compound & system & functional & remark & result \\
\hline
initially clean Cu(110) with 16.7 Cl atoms added per nm² & recoil ejection of Cu from the surface, Cu kicked along the outward surface normal, bonded to the surface by 2 Cu-Cu and 4 Cu-Cl bonds, 1.65 Å beneath the topmost atom, 0.72 nm² supercell, T = 0 K & RPBE on r2SCAN geometries & the same calculation in r2SCAN missed its lab check on differences between elements' cohesive energies & frozen-geometry removal energy E$_{rem}$ of neutral Cu 3.08 eV \\
Cl/TiN(100) at a coverage of 2.8 atoms/nm² on the initially bare surface & recoil ejection of TiCl from the surface, whole TiCl group kicked along the outward surface normal, 5 Ti–N bonds to the surface, group's Ti atom 2.31 Å below the topmost atom, 0.71 nm² cell, 0 K & r2SCAN+rVV10 on r2SCAN geometries & not checked against measurements & energy cost of removing a neutral TiCl group with both fragment and surface held rigid 8.54 eV \\
bare a-HfO$_{2}$ modified by 2:1 Cl-for-O replacement (2.5/nm²) & recoil ejection of HfCl from the surface, outward-normal kick to the whole HfCl group incl. shared ligands, 3 Hf-O, 3 Hf-Cl and 1 Cl-Hf bonds to the surface, Hf 3.63 Å below the highest atom, 1.19 nm² cell, 0 K & HSE06 on r2SCAN geometries & not checked against measurements; a learned potential made the glass & energy cost of removing a neutral HfCl group with both fragment and surface held rigid 19.36 eV \\
initially bare Mo(110), then modified (added S: 1.2 per nm²) & recoil ejection of MoS from the surface, kick along the outward normal to the group MoS as a whole with ligands that it shared with its neighbours, which has 10 Mo-Mo and 3 S-Mo bonds to the surface and whose Mo lies 1.66 Å below the highest atom, 0.84 nm² cell at 0 K & r2SCAN meta-GGA & this method missed its lab check on differences between elements' cohesive energies & energy cost of removing a neutral MoS group with both fragment and surface held rigid 11.34 eV \\
amorphous SiO$_{2}$ bearing OH, reconstructed and then loaded with 1.4 HCl per square nanometre & recoil ejection of H2O from the surface, outward-normal kick to the whole H$_{2}$O, not covalently bound, O 2.30 Å below the topmost atom, 1.45 nm² surface cell at 0 K & r2SCAN+rVV10 on r2SCAN geometries & not checked against measurements; a learned potential made the glass & energy cost of removing a neutral H$_{2}$O group with both fragment and surface held rigid 1.13 eV \\
initially clean Al(111) with 10.9 F atoms added per nm² & recoil ejection of AlF from the surface, whole AlF group kicked along the outward surface normal, 4 Al–F bonds to the surface, group's Al atom 1.55 Å below the topmost atom, 0.83 nm² cell, 0 K & r2SCAN meta-GGA & this method missed its lab check on differences between elements' cohesive energies & energy cost of removing a neutral AlF group with both fragment and surface held rigid 7.79 eV \\
H/Si(100)-(2×1) (1 H per dimer atom, then H → I at 0.8 nm⁻²) & recoil ejection of SiI from the surface, SiI with 3 Si-Si bonds to the surface given a translational kick straight out along the normal, its Si starting 2.29 Å under the highest atom, in a 1.18 nm² cell at 0 K & HSE06 on r2SCAN geometries & the same calculation in r2SCAN missed its lab check on differences between elements' cohesive energies & energy cost of removing a neutral SiI group with both fragment and surface held rigid 6.50 eV \\
monolayer MoS$_{2}$ with 2.9 F per nm² added & recoil ejection of S2MoF3 from the surface, whole S$_{2}$MoF$_{3}$ group kicked along the outward surface normal, 2 S–Mo bonds to the surface, group's S atom 3.93 Å below the topmost atom, 1.40 nm² cell, 0 K & PBEsol on r2SCAN geometries & not checked against measurements & energy cost of removing a neutral S$_{2}$MoF$_{3}$ group with both fragment and surface held rigid 3.48 eV \\